Computed values

Q: What does r²SCAN give for missing O atom with 2 H atoms added, near the boundary of amorphous HfO₂ on amorphous InGaZn₄O₇ (1.8 Å into the amorphous HfO2 from interface 1) (remark: one site in one model; one charge is only metastable; the same calculation in HSE06 missed its lab check)?
A: The (+2/0) charge transition level above the VBM of amorphous InGaZn₄O₇ is 2.45 eV.